r2SCAN run on cobalt monosilicide (space group P2_13), P_i center, most stable site, P takes a site of Si and pushes that atom out, P next to 6 Co and 2 Si, one Si atom moved from its own site to a site of Co, host Co displaced off the lattice sites finished: shortest P-Co distance = 1.96 Å, shortest P-Si distance = 2.41 Å, distance of P from the nearest ideal Si site (a vacated one) = 0.54 Å